Simulation summary

## tetragonal FeBiO$_{4}$ (I4$_{1}$md)
r²SCAN+U results
largest atomic moment: 3.99 μB
magnetisation: 0.00 T
lead of parallel spins over the best other order: -104 meV per magnetic atom

## orthorhombic distrontium silicide
DFT (r2SCAN) results
lattice thermal conductivity in its best direction at 300 K by the Boltzmann equation in r2SCAN: 1.65 W/(m K)
rise in the lattice thermal conductivity in r2SCAN at 300 K with one isotope of each element: 0.5 %

## cubic MnCu$_{4}$Se$_{4}$ (P-43m)
DFT (r2SCAN) results
shear modulus: 26 GPa
Young's modulus: 70 GPa

## tetragonal YSbO$_{4}$ (P4/nbm)
DFT (r2SCAN) results
formation energy: -2.56 eV/atom

## gamma-sodium ferrite
r²SCAN+U with independent particles and r²SCAN+U's gap, where absorption reaches 1 per μm results
remark: by direct transitions alone, 0.05 eV above the indirect gap
photon energy at which absorption reaches 1 per μm: 3.57 eV

## rhombohedral BiLaO$_{3}$ (R3c)
hybrid DFT (HSE06) results
highest vibration at Γ, without the longitudinal shift, in HSE06: 584 cm⁻¹
strength of the strongest infrared line in HSE06: 1336 km/mol per formula unit
strength per volume of all the infrared lines in HSE06: 52.56 km/mol per Å³
share of the strongest infrared line in the strength of all, in HSE06: 28 %
frequency of the strongest infrared line in HSE06: 298 cm⁻¹

## tetragonal Mn$_{2}$La$_{2}$RbO$_{7}$ (I4/mmm)
DFT (r2SCAN) results
formation energy: -2.73 eV/atom

## monoclinic lanthanum(III) molybdate (C2/c), temperature: 900, carriers: electrons, doping: 19
r²SCAN+U results
ratio of the best axis's peak power factor with electrons at 900 K by AMSET to the worst axis's at that doping: 2.6
peak figure of merit with electrons at 900 K for an assumed lattice: 0.04
electrons' deformation potential: 0.9 eV
electronic permittivity, as AMSET was given it: 3.8
static permittivity, as AMSET was given it: 12.1

## (151)-oriented orthorhombic Pt$_{5}$Fe surface (Cmmm)
DFT (r2SCAN) results
work function: 5.28 eV

## monoclinic HgMg$_{2}$Te$_{3}$ (Cc)
DFT (r2SCAN) results
shear modulus: 14 GPa
Young's modulus: 36 GPa

## tetragonal AlZn$_{2}$CuTe$_{4}$ (I-42m)
PBEsol, with HSE06's band energies results
weighted electron mobility: 65 cm²/(V s)
electron mobility along c, where the crystal is tetragonal, trigonal or hexagonal: 1300 cm²/(V s)

## orthorhombic Ag$_{2}$PdCs$_{2}$ (Immm)
DFT (r2SCAN) results
volume: 31.7 Å³/atom

## triclinic GaZn$_{3}$AgS$_{5}$ (P1)
DFT (r2SCAN) results
lattice thermal conductivity along a at 300 K by the Boltzmann equation in r2SCAN: 5.35 W/(m K)
lattice thermal conductivity along b at 300 K by the Boltzmann equation in r2SCAN: 3.98 W/(m K)
lattice thermal conductivity along c at 300 K by the Boltzmann equation in r2SCAN: 4.29 W/(m K)
free path beyond which half of the heat is carried at 300 K by the Boltzmann equation in r2SCAN: 218.9 nm
mean lattice thermal conductivity with one isotope of each element at 300 K by the Boltzmann equation in r2SCAN: 4.61 W/(m K)
share of the heat-carrying phonons' scattering that is by four-phonon collisions at 300 K by the Boltzmann equation in r2SCAN: 17.1 %

## (110)-oriented orthorhombic CdCu$_{2}$GeTe$_{2}$S$_{2}$ surface (Pmn2$_{1}$)
DFT (r2SCAN) results
surface energy: 0.23 J/m2

## tetragonal AgSc$_{3}$O (I4/mcm)
DFT (r2SCAN) results
volume: 16.9 Å³/atom

## (20-1)-oriented monoclinic ordered ZnSnSb$_{1.5}$P$_{0.5}$ surface (C2)
DFT (r2SCAN) results
surface energy: 0.59 J/m2